Calculated properties

DFT-PBEsol gives neutral V_Al (next to 3 P and 1 Sb) in In₃Al₃P₅Sb (space group Cm) (36-atom host supercell, chemical potentials taken from the elemental phases) a formation energy of 2.81 eV. r²SCAN+rVV10 predicts that neutral Ni_Fe in FeRhNi₂ (space group P4/mmm) (32-atom host supercell, chemical potentials taken from the elemental phases) (remark: doubtful: it includes the strain energy of another functional's geometry) has a formation energy of 0.86 eV. DFT-PBEsol predicts that a neutral vanadium-on-W antisite (next to 5 V and 9 W) in V₃W₅ (space group P4/mmm) (V-rich case, periodic cell with 32 atoms) has a formation energy of -0.05 eV. r²SCAN+SOC gives a neutral B vacancy in Ba2CaPt7B2 (space group C2/m) (36-atom cell, from the pure elements) (remark: doubtful: it includes the strain energy of another functional's geometry) a formation energy of 1.29 eV. DFT-HSE06 gives neutral V_Al (site 1 of 4) in Al₇P₂As₅ (space group I4̄m2) (70-atom host supercell, chemical potentials taken from the elemental phases) a formation energy of 4.80 eV. OFR2 predicts that neutral V_Pb (site 3 of 3) in Pb₆SnS₇ (space group Immm) (28-atom host supercell, chemical potentials taken from the elemental phases) (remark: doubtful: it includes the strain energy of another functional's geometry) has a formation energy of 1.87 eV. DFT-HSE06 predicts that neutral V_Sb (site 5 of 5) in In₄Ga₄As₃Sb₅ (space group Pmm2) (32-atom host supercell, chemical potentials taken from the elemental phases) (remark: doubtful: it includes the strain energy of another functional's geometry) has a formation energy of 2.61 eV. r²SCAN+SOC gives a neutral H interstitial in Ba2Pd3Ga4Sn (space group C222) (30-atom cell, from the pure elements) (remark: doubtful: it includes the strain energy of another functional's geometry) a formation energy of -0.09 eV.